Crystal & System & Method & Remark & Result \\
\hline
the gas-phase dissociation CoF2(NH2) → CoF(NH2) + F & - & CCSD(T)//ωB97X-D3(BJ) & not checked against measurements & bond dissociation energy at 0 K 3.55 eV \\
HfO$_{2}$($\bar{1}$11) (monoclinic, hydroxylated, terminal OH 2.3/nm², bridging OH 2.3/nm²) & band of the O-H stretch of hydrogen-bonded OH bonded to two Hf (3 modes per cell) at the reacting site before the step O-H* + HfI4 → O-HfI3* + HI, cell area 1.3 nm² & r2SCAN+rVV10 & such values missed their lab check in r2SCAN+rVV10 & harmonic wavenumber (intensity-weighted mean) 3109 cm-1; harmonic wavenumber with D in place of H 2268 cm-1 \\
a-In–Ga–Zn–O with cation ratio In:Ga:Zn = 2:1:2 & O atom (bonded to 2 In and 2 Zn at 1.99 to 2.22 Å), pristine, quenched model 3 & HSE06 on r2SCAN geometries & such values missed their lab check; a learned potential made the glass & quadrupole coupling C_Q of ¹⁷O 3.75 MHz \\
a 5-atom In cluster on Ru(0001), with a full layer of H in fcc hollows & unreacted with the surface & r2SCAN+rVV10 & this method missed its lab check; a larger cell may hold a lower, longer shape & energy of the heaped or upright form less the flat-lying form 0.47 eV \\